DFT results

At the r2SCAN level, Sb at the Σ3 (111)[1-10] symmetric tilt grain boundary of bcc Mo (most stable site, solute coverage of 1 atom per 0.69 nm²) shows a solute-to-nearest-Mo distance for the Sb solute of 2.84 Å, a q_Bader of the Sb solute of -0.44 e and a site volume of the Sb solute from Voronoi tessellation of 19.1 Å^3.